Relaxed structures from a DFT study of a Si dangling bond (backed by two Si and one O) near the interface of HfSiO4 on Si(001)

They can include metastable forms and reference structures, such as a clean host or a free molecule. Learned potentials proposed many of the starting structures, and made any amorphous part.

A reaction's end (H4Hf19O88Si123), relaxed in r2SCAN:
234
Lattice="10.8885 0 0 0 10.8885 0 -1.2979 0.0441 32.6726" pbc="T T T"
O 9.253 1.433 0.139
O 1.213 3.942 0.064
O 3.599 6.82 0.071
Si 4.833 5.777 0.43
Si 5.633 10.249 0.438
Si 0.258 5.229 0.452
Si 8.112 2.505 0.629
Si 7.441 8.654 0.618
Si 10.358 0.351 0.685
Si 2.289 2.888 0.744
Si 2.555 7.931 0.718
Si 9.335 4.185 1.73
Si 6.489 1.242 1.762
Si 6.46 6.876 1.788
Si 3.85 9.534 1.849
Si 3.854 4.154 1.9
Si 9.198 9.572 1.877
Si 1.051 1.416 2.04
Si 1.111 6.731 2.057
Si 5.199 2.689 3.149
Si 7.896 5.493 3.087
Si 10.566 8.176 3.221
Si 2.475 10.889 3.228
Si 7.864 0.027 3.275
Si 10.588 2.848 3.287
Si 5.133 8.154 3.276
Si 2.513 5.432 3.381
Si 6.571 4.089 4.498
Si 3.815 1.388 4.576
Si 9.235 1.425 4.599
Si 9.198 6.82 4.565
Si 1.089 9.528 4.569
Si 6.509 9.534 4.619
Si 1.088 4.104 4.684
Si 3.831 6.83 4.694
Si 10.623 0.035 5.92
Si 5.224 5.431 5.944
Si 5.154 0.025 5.959
Si 2.451 2.712 5.984
Si 7.887 2.769 5.95
Si 10.583 5.49 5.96
Si 2.432 8.198 5.985
Si 7.871 8.17 5.967
Si 1.085 1.358 7.344
Si 6.528 1.394 7.3
Si 3.828 4.096 7.304
Si 9.247 4.112 7.333
Si 1.061 6.838 7.321
Si 3.797 9.56 7.343
Si 9.26 9.553 7.283
Si 6.537 6.801 7.351
Si 7.891 0.017 8.642
Si 2.447 5.468 8.645
Si 2.445 0.015 8.723
Si -0.277 2.743 8.692
Si 5.182 2.748 8.668
Si 7.898 5.451 8.719
Si -0.284 8.202 8.671
Si 5.157 8.18 8.696
Si 3.844 1.399 10.038
Si 9.222 1.371 10.03
Si 1.109 4.119 10.034
Si 3.773 6.818 10.049
Si 9.263 6.838 10.044
Si 6.548 9.553 10.036
Si 6.514 4.092 10.071
Si 1.073 9.525 10.064
Si 5.2 0.04 11.403
Si 7.855 2.702 11.424
Si 2.509 2.781 11.381
Si -0.25 5.491 11.395
Si 5.142 5.469 11.413
Si 2.427 8.166 11.444
Si 7.891 8.175 11.405
Si -0.308 10.896 11.379
Si 1.132 1.371 12.626
Si 9.246 4.104 12.682
Si 3.837 9.561 12.728
Si 3.832 4.122 12.84
Si 6.496 6.833 12.764
Si 9.247 9.525 12.777
Si 6.516 1.359 12.872
Si 1.071 6.816 12.852
Si -0.204 2.747 13.927
Si 2.424 0.019 14.023
Si 7.863 5.418 14.05
Si 5.175 8.251 14.14
Si 2.46 5.47 14.221
Si -0.302 8.209 14.198
Si 7.876 10.817 14.196
Si 5.141 2.732 14.26
Si 9.604 1.146 15.21
Si 1.04 4.029 15.446
Si 9.079 6.856 15.434
Si 3.638 1.376 15.513
Si 3.813 6.921 15.54
Si 1.061 9.682 15.478
Si 6.511 4.176 15.568
H 8.65 2.33 15.743
Si 6.523 9.505 15.691
Si -0.502 5.346 16.584
Si 5.561 5.958 16.736
Si 2.69 8.579 16.809
Si 4.89 10.804 16.824
Si 2.009 2.451 16.925
Si 7.313 7.568 16.899
Si -0.219 0.102 16.992
Si 8.159 3.208 16.97
O 9.334 4.277 17.298
O 0.912 1.325 17.534
O 3.844 9.655 17.521
O 0.335 6.214 17.662
O 5.357 0.831 18.107
O 8.111 2.109 18.103
H 5.209 5.548 18.118
O 2.09 8.211 18.291
O 2.444 3.038 18.371
O 7.623 7.538 18.509
Hf 0.578 7.195 19.312
O 3.149 0.643 19.61
Si 4.778 1.006 19.604
O 9.898 8.562 19.796
O -0.33 0.463 19.866
Hf 1.505 2.087 19.917
Hf 3.19 9.416 19.879
Hf 8.831 1.722 19.957
O 9.809 5.892 19.998
O -0.122 3.264 20.121
O 4.151 7.736 20.104
O 5.087 2.451 20.231
O 7.503 0.393 20.298
O 4.314 5.049 20.251
O 1.929 6.271 20.331
O 1.258 9.226 20.333
O 8.321 3.647 20.427
Hf 8.236 7.292 20.374
Si -0.243 9.846 20.515
O 5.196 10.539 20.464
Si 9.715 4.394 20.707
Si 3.502 6.373 20.74
Si 4.216 3.616 21
O 2.682 3.153 21.069
O 7.589 8.993 21.276
Si 6.609 10.364 21.441
O 7.029 6.228 21.656
O 1.374 0.953 21.873
O 3.159 9.764 22.043
O 9.31 1.67 22.087
O -0.635 9.906 22.079
O 9.95 4.731 22.286
O 3.61 6.567 22.323
O 9.28 7.359 22.353
O 4.877 3.883 22.495
O 6.901 0.574 22.649
O 5.725 9.25 22.607
Si 2.653 0.302 22.698
O 3.827 1.353 22.911
Si 8.003 1.677 23.113
Si 9.647 6.028 23.222
Hf 7.333 8.008 23.201
Hf -0.186 0.409 23.306
Hf 6.53 5.046 23.321
Hf 4.114 8.198 23.318
O 7.319 3.118 23.355
O 5.724 6.973 23.903
O 2.063 7.998 24.013
O 8.234 5.891 24.052
O 1.843 10.906 24.091
Hf 4.557 2.683 24.191
O 0.03 6.179 24.184
O 8.898 1.01 24.34
O 7.832 9.15 24.662
Si 1.33 6.822 24.877
O 5.672 1.314 25.011
O -0.24 10.037 24.95
O 5.609 4.386 25.164
O 2.433 5.672 25.211
O 3.961 9.211 25.161
O 2.997 3.118 25.324
Hf 1.735 9.439 25.715
Hf 8.857 10.335 25.79
Si 2.519 4.395 26.204
O 0.952 7.687 26.195
Si 5.904 1.103 26.574
Si 4.523 9.269 26.686
O 7.442 0.691 26.914
O -1.057 1.185 26.946
O 1.061 4.282 26.931
O 5.649 8.165 27.058
O 5.059 10.731 27.073
Hf 5.705 4.424 27.205
O 1.204 10.635 27.212
O 5.614 2.496 27.304
O 3.582 4.613 27.442
O 8.98 9.184 27.398
O 3.158 9.102 27.524
O 7.624 4.716 27.73
Si 0.208 0.782 27.814
O 1.133 2.02 28.392
O 5.188 6.145 28.64
Si 5.801 7.652 28.615
Hf 8.406 1.103 28.674
Hf 0.598 4.098 28.778
O 9.568 3.211 28.884
Si 8.474 8.897 28.897
Si 8.644 4.604 28.981
O 7.386 7.682 28.988
O 3.541 0.848 29.055
O -0.925 5.615 29.054
O -0.589 0.306 29.179
O 5.249 3.809 29.547
O 7.84 10.271 29.462
Si 2.313 1.699 29.572
O 1.619 5.72 29.637
O 4.91 8.57 29.584
Hf 3.681 5.048 29.695
Hf 3.35 9.78 29.658
O 7.174 2.078 29.783
O -1.085 8.512 29.814
O 2.409 3.312 29.89
O 1.617 8.776 29.922
O 7.722 4.558 30.325
Si 6.549 3.404 30.428
Hf 0.177 7.02 30.392
O 1.579 0.672 30.602
Hf 0.197 10.104 30.733
O 3.981 5.391 31.585
O 3.853 10.264 31.56
O -0.945 6.101 31.719
H 6.569 8.292 31.922
O 6.119 3.196 31.964
O -1.037 10.795 32.042
O 0.406 8.428 32.055
H 1.696 2.229 32.326

A reaction's end (H4Hf19O88Si123), relaxed in r2SCAN:
234
Lattice="10.8885 0 0 0 10.8885 0 -1.2979 0.0441 32.6726" pbc="T T T"
O 9.249 1.439 0.135
O 1.21 3.947 0.057
O 3.597 6.825 0.066
Si 0.256 5.233 0.448
Si 4.83 5.781 0.427
Si 5.632 10.255 0.438
Si 8.108 2.511 0.626
Si 7.437 8.66 0.613
Si 10.354 0.357 0.683
Si 2.286 2.894 0.738
Si 2.555 7.934 0.718
Si 9.333 4.191 1.726
Si 6.486 1.248 1.759
Si 6.457 6.882 1.784
Si 3.848 9.539 1.846
Si 3.85 4.159 1.895
Si 9.194 9.578 1.873
Si 1.047 1.423 2.035
Si 1.109 6.735 2.054
Si 5.196 2.695 3.143
Si 7.893 5.499 3.08
Si 2.472 0.007 3.22
Si 10.562 8.182 3.213
Si 7.861 0.034 3.272
Si 10.586 2.855 3.283
Si 5.131 8.159 3.272
Si 2.511 5.436 3.378
Si 6.568 4.096 4.489
Si 3.811 1.394 4.569
Si 9.23 1.433 4.595
Si 9.195 6.827 4.558
Si 1.084 9.536 4.559
Si 6.506 9.541 4.614
Si 1.086 4.11 4.679
Si 3.829 6.835 4.69
Si 10.62 0.042 5.913
Si 7.882 2.778 5.944
Si 5.223 5.436 5.937
Si 5.15 0.033 5.952
Si 2.449 2.718 5.978
Si 10.58 5.499 5.953
Si 2.426 8.208 5.973
Si 7.868 8.177 5.96
Si 1.08 1.366 7.336
Si 6.523 1.403 7.292
Si 3.828 4.1 7.296
Si 9.243 4.123 7.325
Si 1.058 6.849 7.31
Si 6.536 6.806 7.343
Si 3.788 9.568 7.331
Si 9.257 9.56 7.276
Si 7.888 0.027 8.631
Si 2.447 5.479 8.627
Si 2.439 0.024 8.714
Si -0.283 2.753 8.68
Si 5.179 2.753 8.666
Si 7.898 5.462 8.716
Si -0.287 8.21 8.664
Si 5.148 8.183 8.677
Si 3.836 1.403 10.034
Si 9.218 1.38 10.02
Si 1.108 4.135 10.01
Si 3.775 6.818 10.037
Si 9.263 6.851 10.043
Si 6.535 9.558 10.009
Si 6.518 4.095 10.066
Si 1.07 9.533 10.055
Si -0.31 0.018 11.368
Si 5.199 0.037 11.39
Si 7.856 2.706 11.424
Si 2.499 2.802 11.361
Si -0.244 5.495 11.385
Si 5.145 5.472 11.405
Si 2.427 8.169 11.426
Si 7.874 8.195 11.385
Si 1.104 1.417 12.609
Si 9.26 4.11 12.675
Si 3.838 9.55 12.717
Si 3.833 4.119 12.825
Si 1.077 6.829 12.839
Si 6.505 6.837 12.752
Si 9.198 9.573 12.756
Si 6.503 1.356 12.861
Si 2.459 0.079 13.963
Si -0.246 2.725 13.961
Si 7.866 5.409 14.031
Si -0.369 8.201 14.129
Si 5.196 8.256 14.139
Si 5.147 2.733 14.248
Si 2.46 5.458 14.206
Si 7.888 10.88 14.225
Si 0.81 9.925 15.214
Si 9.415 1.35 15.384
Si 1.062 4.011 15.425
Si 9.102 6.824 15.432
Si 3.664 1.355 15.531
Si 6.649 4.038 15.546
Si 3.958 6.778 15.509
Si 6.567 9.49 15.677
H 2.016 8.994 15.977
Si -0.478 5.298 16.581
Si 5.701 5.818 16.718
Si 8.39 2.94 16.777
Si 4.954 10.776 16.827
Si 2.02 2.438 16.918
Si 7.347 7.536 16.894
Si -0.224 0.104 16.975
Si 3.014 8.338 16.965
O 9.373 4.199 17.232
O 0.917 1.312 17.517
O 3.979 9.571 17.564
O 0.334 6.182 17.675
O 5.385 0.816 18.111
O 8.148 2.092 18.119
H 5.266 5.482 18.097
O 2.17 8.128 18.314
O 2.437 3.028 18.369
O 7.629 7.536 18.51
Hf 0.576 7.179 19.312
O 3.158 0.632 19.59
Si 4.788 1.001 19.599
O 9.9 8.552 19.792
O -0.347 0.466 19.853
Hf 1.497 2.079 19.911
Hf 8.808 1.737 19.953
O 9.813 5.89 20.007
Hf 3.214 9.428 19.975
O -0.123 3.261 20.125
O 5.086 2.448 20.226
O 4.155 7.729 20.157
O 7.481 0.397 20.31
O 4.296 5.045 20.26
O 1.258 9.245 20.284
O 1.915 6.277 20.371
Hf 8.236 7.287 20.375
O 8.319 3.653 20.468
Si -0.248 9.85 20.497
O 5.185 10.538 20.486
Si 9.72 4.391 20.72
Si 3.491 6.362 20.776
Si 4.212 3.606 21.001
O 2.68 3.135 21.066
O 7.589 8.99 21.282
Si 6.611 10.362 21.452
O 7.027 6.228 21.663
O 1.373 0.945 21.874
O 9.317 1.658 22.105
O 3.145 9.762 22.073
O -0.62 9.896 22.068
O 9.973 4.733 22.295
O 3.603 6.542 22.359
O 9.281 7.356 22.358
O 4.881 3.873 22.494
O 5.719 9.236 22.613
Si 2.646 0.312 22.72
O 6.903 0.559 22.669
O 3.83 1.351 22.915
Si 8.008 1.666 23.125
Si 9.654 6.028 23.228
Hf 7.337 7.999 23.204
Hf -0.194 0.399 23.305
Hf 6.537 5.033 23.32
Hf 4.128 8.175 23.347
O 7.32 3.107 23.367
O 5.73 6.963 23.919
O 2.067 8.001 24.026
O 1.837 0.033 24.109
O 8.238 5.882 24.053
Hf 4.561 2.683 24.197
O 0.029 6.187 24.198
O 8.897 0.999 24.355
O 7.833 9.14 24.666
Si 1.332 6.824 24.888
O 5.665 1.307 25.017
O -0.241 10.023 24.951
O 5.61 4.381 25.164
O 2.436 5.674 25.217
O 3.965 9.212 25.17
O 2.997 3.117 25.325
Hf 1.734 9.44 25.725
Hf 8.858 10.324 25.797
Si 2.52 4.393 26.206
O 0.957 7.686 26.209
Si 5.905 1.1 26.579
Si 4.524 9.271 26.696
O 7.441 0.683 26.917
O -1.059 1.182 26.949
O 1.06 4.282 26.931
O 5.652 8.169 27.065
O 5.056 10.734 27.085
Hf 5.706 4.425 27.207
O 1.198 10.632 27.222
O 5.622 2.497 27.305
O 3.582 4.61 27.444
O 8.979 9.175 27.405
O 3.156 9.103 27.529
O 7.623 4.721 27.73
Si 0.204 0.782 27.82
O 1.13 2.021 28.394
O 5.185 6.147 28.641
Si 5.799 7.653 28.622
Hf 8.402 1.102 28.676
Hf 0.596 4.1 28.778
O 9.566 3.213 28.883
Si 8.471 8.895 28.904
Si 8.644 4.607 28.981
O 7.383 7.681 28.999
O 3.538 0.851 29.057
O -0.925 5.618 29.054
O -0.594 0.31 29.185
O 5.249 3.811 29.543
O 7.836 10.271 29.465
Si 2.311 1.701 29.574
O 1.619 5.722 29.636
O 4.905 8.57 29.589
Hf 3.678 5.049 29.694
Hf 3.347 9.783 29.661
O 7.172 2.08 29.786
O -1.087 8.515 29.82
O 2.406 3.314 29.891
O 1.615 8.777 29.924
O 7.721 4.56 30.325
Si 6.548 3.407 30.427
Hf 0.178 7.023 30.392
O 1.577 0.673 30.604
Hf 0.195 10.106 30.737
O 3.98 5.393 31.583
O 3.85 10.27 31.56
O -0.949 6.107 31.717
H 6.565 8.301 31.917
O 6.114 3.202 31.963
O -1.041 10.799 32.042
O 0.403 8.432 32.057
H 1.694 2.233 32.321

A reaction's end (H4Hf19O88Si123), relaxed in r2SCAN:
234
Lattice="10.8885 0 0 0 10.8885 0 -1.2979 0.0441 32.6726" pbc="T T T"
O 9.253 1.438 0.141
O 1.213 3.946 0.065
O 3.601 6.825 0.073
Si 0.258 5.233 0.449
Si 4.834 5.78 0.427
Si 5.633 10.253 0.435
Si 8.111 2.51 0.628
Si 7.442 8.66 0.617
Si 10.357 0.355 0.686
Si 2.289 2.893 0.744
Si 2.556 7.934 0.717
Si 9.335 4.192 1.726
Si 6.487 1.247 1.758
Si 6.46 6.882 1.785
Si 3.85 9.538 1.845
Si 3.854 4.16 1.899
Si 9.196 9.579 1.879
Si 1.05 1.422 2.04
Si 1.111 6.736 2.055
Si 5.199 2.694 3.146
Si 7.896 5.499 3.082
Si 2.476 0.005 3.223
Si 10.566 8.182 3.219
Si 7.861 0.035 3.275
Si 10.587 2.856 3.283
Si 5.132 8.159 3.272
Si 2.512 5.437 3.38
Si 6.571 4.096 4.493
Si 3.813 1.393 4.572
Si 9.231 1.436 4.595
Si 9.198 6.826 4.561
Si 1.09 9.534 4.565
Si 6.506 9.54 4.615
Si 1.086 4.11 4.681
Si 3.83 6.836 4.691
Si 10.621 0.044 5.909
Si 5.225 5.437 5.938
Si 5.151 0.031 5.956
Si 2.449 2.717 5.978
Si 7.887 2.781 5.951
Si 10.582 5.499 5.958
Si 2.432 8.205 5.983
Si 7.869 8.176 5.961
Si 1.079 1.365 7.335
Si 6.526 1.401 7.293
Si 3.827 4.102 7.293
Si 9.245 4.128 7.336
Si 1.06 6.846 7.319
Si 6.536 6.806 7.346
Si 3.797 9.567 7.343
Si 9.26 9.563 7.27
Si 7.893 0.025 8.629
Si 2.45 5.474 8.636
Si 2.432 0.02 8.715
Si -0.276 2.755 8.686
Si 5.177 2.753 8.658
Si 7.896 5.469 8.727
Si -0.288 8.216 8.662
Si 5.16 8.182 8.692
Si 3.828 1.407 10.02
Si 9.221 1.38 10.016
Si 1.115 4.128 10.026
Si 3.774 6.821 10.045
Si 9.263 6.87 10.049
Si 6.559 9.556 10.024
Si 6.505 4.097 10.063
Si 1.067 9.527 10.062
Si -0.302 0.032 11.37
Si 5.177 0.023 11.359
Si 7.853 2.705 11.408
Si 2.509 2.789 11.38
Si -0.24 5.513 11.376
Si 5.141 5.473 11.412
Si 2.42 8.162 11.439
Si 7.897 8.209 11.432
Si 1.134 1.383 12.627
Si 9.236 4.142 12.639
Si 3.828 9.56 12.713
Si 6.456 1.368 12.817
Si 3.831 4.124 12.842
Si 6.498 6.838 12.761
Si 9.293 9.562 12.812
Si 1.071 6.819 12.863
Si -0.221 2.785 13.867
Si 2.444 0.029 14.015
Si 7.869 5.423 14.038
Si 5.134 8.213 14.13
Si 7.69 10.704 14.112
Si 2.454 5.452 14.237
Si -0.273 8.224 14.23
Si 5.152 2.741 14.258
H 8.262 0.916 15.139
Si 9.102 6.85 15.427
Si 3.654 1.374 15.515
Si 9.681 1.577 15.532
Si 1.02 4.003 15.458
Si 1.148 9.666 15.487
Si 6.643 4.063 15.553
Si 3.849 6.846 15.575
Si 6.47 9.433 15.708
Si -0.497 5.348 16.61
Si 5.634 5.837 16.716
Si 2.737 8.535 16.827
Si 4.89 10.794 16.834
Si 2.013 2.416 16.943
Si 8.41 3.054 16.853
Si 7.328 7.508 16.898
Si -0.178 0.04 16.995
O 9.315 4.343 17.349
O 3.869 9.632 17.532
O 0.96 1.269 17.603
O 0.36 6.237 17.654
O 5.371 0.815 18.112
O 8.155 2.112 18.121
H 5.264 5.466 18.103
O 2.107 8.204 18.302
O 2.442 3.044 18.37
O 7.622 7.525 18.506
Hf 0.579 7.202 19.32
O 3.157 0.637 19.606
Si 4.786 0.998 19.609
O 9.89 8.559 19.802
O -0.349 0.465 19.869
Hf 1.493 2.068 19.909
Hf 3.191 9.413 19.897
Hf 8.813 1.736 19.967
O 9.816 5.894 20.001
O -0.126 3.259 20.119
O 4.154 7.733 20.118
O 5.089 2.446 20.229
O 7.487 0.397 20.308
O 4.304 5.044 20.251
O 1.925 6.278 20.345
O 1.25 9.235 20.323
Hf 8.236 7.284 20.375
O 8.32 3.656 20.468
Si -0.255 9.849 20.515
O 5.191 10.53 20.474
Si 9.723 4.394 20.713
Si 3.5 6.369 20.749
Si 4.209 3.607 20.995
O 2.679 3.136 21.06
O 7.584 8.986 21.276
Si 6.608 10.359 21.447
O 7.025 6.227 21.659
O 1.37 0.944 21.872
O 9.312 1.667 22.109
O 3.152 9.756 22.051
O -0.639 9.902 22.082
O 9.978 4.735 22.289
O 3.61 6.558 22.333
O 9.277 7.353 22.357
O 4.874 3.876 22.491
O 5.722 9.241 22.613
Si 2.649 0.297 22.701
O 6.902 0.558 22.664
O 3.826 1.344 22.912
Si 8 1.667 23.127
Si 9.651 6.025 23.225
Hf 7.331 8.001 23.201
Hf -0.192 0.406 23.308
Hf 6.528 5.038 23.317
Hf 4.115 8.189 23.326
O 7.305 3.103 23.368
O 5.724 6.964 23.909
O 8.235 5.874 24.049
O 2.061 7.996 24.019
O 1.84 10.907 24.095
Hf 4.561 2.676 24.186
O 0.023 6.185 24.201
O 8.892 1 24.355
O 7.834 9.134 24.668
Si 1.33 6.822 24.885
O 5.668 1.306 25.016
O -0.24 10.03 24.956
O 5.607 4.382 25.165
O 2.433 5.67 25.214
O 3.96 9.208 25.168
O 3.001 3.115 25.322
Hf 1.732 9.439 25.717
Hf 8.855 10.324 25.794
Si 2.522 4.39 26.202
O 0.958 7.686 26.206
Si 5.904 1.099 26.578
Si 4.523 9.268 26.691
O 7.44 0.68 26.919
O -1.059 1.182 26.95
O 1.063 4.277 26.93
O 5.652 8.167 27.064
O 5.054 10.732 27.081
Hf 5.707 4.423 27.2
O 1.204 10.633 27.219
O 5.624 2.495 27.308
O 3.583 4.608 27.443
O 8.98 9.178 27.406
O 3.159 9.099 27.532
O 7.624 4.719 27.729
Si 0.206 0.78 27.817
O 1.13 2.018 28.395
O 5.187 6.144 28.64
Si 5.8 7.651 28.62
Hf 8.404 1.1 28.675
Hf 0.598 4.098 28.776
O 9.567 3.213 28.883
Si 8.471 8.895 28.904
Si 8.645 4.606 28.979
O 7.384 7.68 28.997
O 3.537 0.847 29.06
O -0.924 5.618 29.054
O -0.592 0.306 29.183
O 5.248 3.807 29.549
O 7.837 10.27 29.468
Si 2.31 1.699 29.575
O 1.62 5.721 29.635
O 4.907 8.565 29.591
Hf 3.681 5.046 29.691
Hf 3.349 9.777 29.655
O 7.176 2.078 29.789
O -1.087 8.513 29.821
O 2.407 3.312 29.892
O 1.614 8.776 29.923
O 7.723 4.56 30.324
Si 6.55 3.406 30.427
Hf 0.178 7.021 30.387
O 1.575 0.675 30.609
Hf 0.196 10.105 30.736
O 3.98 5.392 31.584
O 3.852 10.266 31.559
O -0.945 6.105 31.718
H 6.574 8.3 31.922
O 6.119 3.202 31.965
O -1.038 10.795 32.046
O 0.406 8.429 32.056
H 1.698 2.232 32.328

A reaction's end (H4Hf19O88Si123), relaxed in r2SCAN:
234
Lattice="10.8885 0 0 0 10.8885 0 -1.2979 0.0441 32.6726" pbc="T T T"
O 9.255 1.433 0.139
O 1.217 3.942 0.06
O 3.604 6.821 0.072
Si 0.262 5.228 0.447
Si 4.837 5.776 0.427
Si 5.637 10.249 0.432
Si 8.114 2.506 0.627
Si 7.445 8.655 0.613
Si 10.36 0.351 0.684
Si 2.293 2.888 0.739
Si 2.559 7.93 0.716
Si 9.34 4.186 1.725
Si 6.491 1.241 1.758
Si 6.464 6.877 1.783
Si 3.854 9.534 1.843
Si 3.857 4.155 1.896
Si 9.2 9.572 1.876
Si 1.054 1.417 2.037
Si 1.115 6.73 2.053
Si 5.203 2.688 3.143
Si 7.9 5.493 3.079
Si 10.569 8.176 3.215
Si 2.481 10.89 3.219
Si 7.867 0.029 3.273
Si 10.592 2.85 3.282
Si 5.137 8.155 3.271
Si 2.517 5.432 3.378
Si 6.575 4.09 4.49
Si 3.818 1.387 4.57
Si 9.238 1.428 4.595
Si 9.202 6.819 4.558
Si 1.096 9.528 4.558
Si 6.512 9.535 4.614
Si 1.092 4.104 4.679
Si 3.836 6.831 4.689
Si 10.631 0.035 5.907
Si 7.889 2.772 5.947
Si 5.23 5.43 5.935
Si 5.158 0.026 5.954
Si 2.455 2.711 5.976
Si 10.585 5.491 5.954
Si 2.437 8.201 5.978
Si 7.875 8.169 5.959
Si 1.089 1.357 7.334
Si 6.531 1.395 7.295
Si 3.836 4.093 7.292
Si 9.249 4.117 7.331
Si 1.064 6.84 7.31
Si 6.542 6.8 7.343
Si 3.802 9.562 7.338
Si 9.269 9.554 7.267
Si 7.903 0.016 8.624
Si 2.452 5.467 8.624
Si 2.452 0.021 8.718
Si -0.278 2.738 8.679
Si 5.185 2.749 8.665
Si 7.9 5.458 8.721
Si -0.28 8.206 8.659
Si 5.163 8.176 8.686
Si 3.848 1.402 10.04
Si 9.221 1.368 10.022
Si 1.118 4.112 10.006
Si 3.779 6.807 10.033
Si 9.267 6.855 10.041
Si 1.078 9.528 10.05
Si 6.563 9.551 10.014
Si 6.52 4.09 10.07
Si -0.292 0.016 11.368
Si 5.229 0.039 11.38
Si 7.855 2.692 11.423
Si 2.505 2.79 11.377
Si -0.253 5.472 11.358
Si 5.142 5.466 11.408
Si 2.437 8.167 11.418
Si 7.893 8.19 11.413
Si 1.109 1.405 12.625
Si 9.263 4.092 12.664
Si 3.881 9.539 12.686
Si 3.832 4.118 12.84
Si 1.098 6.778 12.804
Si 6.499 6.829 12.758
Si 9.212 9.61 12.786
Si 6.513 1.351 12.882
Si 2.494 0.049 13.92
Si -0.237 2.735 13.963
Si 7.818 5.348 14.014
Si -0.507 8.01 14.019
Si 5.196 8.252 14.146
Si 2.47 5.468 14.229
Si 5.134 2.724 14.266
Si 7.908 10.904 14.275
H 0.389 8.692 15.197
Si 9.446 1.393 15.411
Si 1.053 4.023 15.437
Si 9.012 6.755 15.439
Si 3.633 1.342 15.548
Si 3.865 6.885 15.54
Si 6.597 4.048 15.589
Si 1.361 9.935 15.63
Si 6.555 9.508 15.69
Si -0.498 5.301 16.591
Si 5.608 5.859 16.72
Si 8.381 2.955 16.799
Si 7.289 7.545 16.904
Si 2.84 8.563 16.868
Si 4.948 10.795 16.859
Si -0.213 0.129 17.011
Si 1.996 2.462 16.956
O 9.358 4.214 17.263
O 0.873 1.392 17.632
O 0.302 6.237 17.642
O 3.989 9.598 17.607
O 5.386 0.859 18.12
O 8.155 2.079 18.123
H 5.215 5.503 18.106
O 2.135 8.195 18.291
O 2.47 3.06 18.382
O 7.623 7.528 18.504
Hf 0.576 7.214 19.295
O 3.152 0.647 19.594
Si 4.78 1.018 19.611
O 9.892 8.564 19.801
O -0.355 0.474 19.871
Hf 1.486 2.085 19.908
Hf 3.208 9.426 19.925
Hf 8.807 1.745 19.968
O 9.814 5.903 20
O -0.128 3.273 20.128
O 5.083 2.459 20.245
O 4.15 7.737 20.151
O 7.48 0.406 20.316
O 4.294 5.055 20.262
O 1.911 6.286 20.332
O 1.253 9.249 20.3
Hf 8.236 7.292 20.376
O 8.316 3.666 20.464
Si -0.252 9.856 20.51
O 5.183 10.545 20.478
Si 9.718 4.406 20.716
Si 3.481 6.372 20.762
Si 4.199 3.619 21.006
O 2.67 3.147 21.07
O 7.579 8.993 21.277
Si 6.603 10.367 21.45
O 7.025 6.232 21.66
O 1.367 0.955 21.873
O 9.309 1.671 22.115
O 3.143 9.767 22.059
O -0.629 9.904 22.079
O 9.966 4.746 22.293
O 3.573 6.555 22.347
O 9.271 7.364 22.36
O 4.866 3.888 22.5
O 5.712 9.244 22.611
Si 2.642 0.312 22.708
O 6.898 0.561 22.672
O 3.824 1.355 22.915
Si 7.997 1.671 23.131
Si 9.644 6.036 23.229
Hf 7.323 8.006 23.2
Hf -0.197 0.411 23.308
Hf 6.527 5.042 23.318
Hf 4.106 8.188 23.327
O 7.302 3.108 23.369
O 5.713 6.966 23.902
O 2.053 8.006 24.024
O 1.835 0.032 24.101
O 8.228 5.886 24.053
Hf 4.559 2.684 24.192
O 0.017 6.192 24.204
O 8.888 1.004 24.36
O 7.826 9.138 24.668
Si 1.323 6.828 24.89
O 5.665 1.311 25.017
O -0.244 10.033 24.956
O 5.607 4.388 25.168
O 2.428 5.678 25.219
O 3.957 9.209 25.166
O 2.997 3.122 25.325
Hf 1.728 9.444 25.718
Hf 8.851 10.325 25.794
Si 2.518 4.396 26.205
O 0.952 7.692 26.21
Si 5.901 1.101 26.579
Si 4.52 9.269 26.689
O 7.437 0.682 26.92
O 1.059 4.281 26.933
O -1.062 1.183 26.952
O 5.648 8.166 27.062
O 5.053 10.731 27.08
Hf 5.705 4.424 27.203
O 1.201 10.633 27.224
O 5.618 2.496 27.309
O 3.58 4.612 27.445
O 8.977 9.18 27.406
O 3.157 9.101 27.53
O 7.622 4.719 27.73
Si 0.202 0.782 27.819
O 1.128 2.02 28.396
O 5.186 6.144 28.641
Si 5.798 7.652 28.619
Hf 8.401 1.1 28.676
Hf 0.596 4.098 28.779
O 9.565 3.213 28.886
Si 8.469 8.896 28.904
Si 8.642 4.606 28.981
O 7.382 7.681 28.996
O 3.538 0.849 29.057
O -0.926 5.618 29.054
O -0.594 0.308 29.186
O 5.246 3.808 29.55
O 7.835 10.27 29.469
Si 2.31 1.699 29.574
O 1.618 5.72 29.638
O 4.906 8.567 29.589
Hf 3.679 5.047 29.691
Hf 3.347 9.779 29.652
O 7.174 2.079 29.789
O -1.089 8.513 29.82
O 2.406 3.312 29.892
O 1.614 8.774 29.921
O 7.721 4.56 30.326
Si 6.548 3.406 30.429
Hf 0.176 7.02 30.387
O 1.577 0.671 30.605
Hf 0.197 10.103 30.733
O 3.983 5.39 31.583
O 3.853 10.266 31.557
O -0.946 6.102 31.718
H 6.576 8.294 31.919
O 6.119 3.199 31.966
O -1.035 10.791 32.045
O 0.408 8.426 32.056
H 1.702 2.227 32.325
